## RhPtCuS4 [Imma, #74]
DFT-HSE06 results
calculated minimum direct band gap: 1.54 eV
bandgap calculated with spin–orbit coupling (SOC): 1.34 eV
calculated smallest direct gap including spin–orbit coupling (SOC): 1.57 eV

## C28H24N8O10Zn [P-1]
DFT-HSE06 results
calculated band gap: 2.94 eV

## C16H30NiO6 [P-1, #2]
r²SCAN+rVV10 results
effective mass of holes at 18° to the b-axis: 34 m_0

## InZn5Sc6 [Immm, #71]
DFT-r2SCAN results
mean imaginary part of the interband dielectric function from 800 to 2500 nm: 14

## Ni2CeSb2 [P4/nmm, #129]
DFT-r2SCAN results
⟨V_Bader⟩(Ce): 21.4 Å^3
⟨V_Bader⟩(Ni): 15.1 Å^3
⟨V_Bader⟩(Sb): 23.9 Å^3

## TlBa2YF8 [I-4m2]
DFT-r2SCAN results
calculated smallest direct gap including spin–orbit coupling (SOC): 4.95 eV

## SiO2 [Ima2, #46]
DFT-r2SCAN results
electron effective mass: 0.62 m_0
experimental value: SiO2 (amorphous): electron mass 0.5 m_e (film, tunnelling effective mass, thermally grown thin oxide, Fowler-Nordheim tunnelling)

## BaLa2(TeO6)(O2) [P-1]
DFT-r2SCAN results
absolute value of the nuclear quadrupole coupling constant of lanthanum: 48.8 MHz
highest nuclear quadrupole resonance frequency of lanthanum: 10.3 MHz
main component Vzz of the EFG tensor at Te: -7.40 ×10²¹ V/m²
(Vxx − Vyy)/Vzz at the Te site: 0.44

## CuTi2O10P2 [P21/c, #14]
DFT-r2SCAN results
stiffness coefficient c46: 8.3 GPa

## SnMnRb2S4 [I-4, #82], 119Sn nuclear gamma resonance (NGR) spectrum
r²SCAN+rVV10 results
Sn isomer shift relative to CaSnO3 or SnO2: 1.34 mm/s
electric quadrupole splitting at the tin nucleus: -0.50 mm/s
main component Vzz of the EFG tensor at Sn: 6.08 ×10²¹ V/m²
(Vxx − Vyy)/Vzz at the Sn site: 0.00

## AgBaSi [P213, #198]
DFT-r2SCAN results
closest Ag–Si contact distance: 2.50 Å
closest Ba–Si contact distance: 3.37 Å

## Rh2BaSi9 [C2/c, #15]
DFT-HSE06 results
calculated band gap: 0.34 eV